Computed values

At the r²SCAN+rVV10 level, the reaction Ru(EtCp)2 → C14H17Ru* + H* (by C-H scission; Ru(EtCp)2 = bis(ethylcyclopentadienyl)ruthenium) at a full inhibitor layer of methoxytrimethylsilane (bound by SiMe3(OMe) → SiC4H11O* + ½ H2; 2.5 per nm²), less one molecule per cell, on Ru(0001) (clean surface) (cell footprint 1.57 nm²) shows a reacting C-H distance at the transition state of 1.44 Å, a reacting H-Ru distance at the transition state of 1.66 Å and a reacting C-Ru distance at the transition state of 2.10 Å. At the r²SCAN+rVV10 level, the reaction Ru(tmm)(CO)3 → C7H5O3Ru* + H* (by C-H scission; Ru(tmm)(CO)3 = tricarbonyl(trimethylenemethane)ruthenium) at a full inhibitor layer of ethanol (bound by EtOH → C2H5O* + ½ H2; 6.7 per nm²) on bare W(110) (1.48 nm² cell) (remark: the inhibitors move aside, over an unknown barrier) shows a reacting C-H distance at the transition state of 1.66 Å, a reacting H-W distance at the transition state of 1.77 Å and a reacting C-W distance at the transition state of 2.43 Å.